First-principles data

rev-vdW-DF2 predicts that the (0001) facet of ordered Ba₀.₂Sr₀.₈ (R-3m) (17.2 Å slab) has a surface energy γ of 0.40 J m-2.
PET-OMat-S+D3(BJ) (machine-learned potential) gives the (110) facet of zinc-blende HgSe (F-43m) (6.7 Å slab) a surface energy γ of 0.33 J m-2.
MACE-MPA-0+D3(BJ) (machine-learned potential) gives the (110) facet of NbN (I4₁md) (9.3 Å slab) a surface energy γ of 3.32 J m-2.
r2SCAN predicts that the (110) facet of TiTaRu₂ (P4/mmm) (4.3 Å slab) (remark: doubtful: it includes the strain energy of another functional's geometry) has a surface energy γ of 2.33 J m-2.
PBEsol gives the (10-10) facet of CoNiSi₄ (R-3m) (6.5 Å slab) a surface energy γ of 2.04 J m-2.
LDA+U gives the (001) facet of TiO₂ (Pnma) (18.0 Å slab) (remark: doubtful: it includes the strain energy of another functional's geometry) a surface energy γ of 1.00 J m-2. Measurements on TiO2 (rutile, P42/mnm) find a mean surface energy of 2.2 J/m² (calorimetry).
PBE gives the (11-20) facet of GeSi₃C₃Sn (P3m1) (8.4 Å slab) a surface energy γ of 0.77 J m-2.
PET-OMAD-S (machine-learned potential) predicts that the (11-20) surface of TaWN2 (P-6m2) (7.2 Å film) has a surface energy γ of 2.46 J m-2.
PBE gives the (100) facet of Mo₃B₂ (P4/mbm) (12.1 Å slab) a surface energy γ of 3.03 J m-2.
PBE gives the (11-20) facet of ScCuS₂ (P3m1) (9.3 Å slab) (remark: doubtful: it includes the strain energy of another functional's geometry) a surface energy γ of 0.59 J m-2.
PBEsol predicts that the (110) surface of zinc-blende InSb (F-43m) (13.9 Å film) (remark: doubtful: it includes the strain energy of another functional's geometry) has a surface energy γ of 0.44 J m-2.
LDA gives the (11-20) facet of MnFeCo (P3m1) (4.8 Å slab) (remark: doubtful) a surface energy γ of 3.69 J m-2.
PBEsol gives the (110) surface of NbCoSn (F-43m) (4.2 Å film) a surface energy γ of 2.14 J m-2.
PET-OMAD-S (machine-learned potential) gives the (001) facet of C49 TiSi₂ (8.9 Å slab) a surface energy γ of 1.85 J m-2.
PET-MAD-S 1.6 (machine-learned potential) predicts that the (110) surface of Li2AuGa (F-43m) (6.5 Å film) has a surface energy γ of 0.86 J m-2.
r2SCAN predicts that the (11-20) facet of hexagonal La₂O₂S (10.2 Å slab) (remark: doubtful: it includes the strain energy of another functional's geometry) has a surface energy γ of 1.00 J m-2.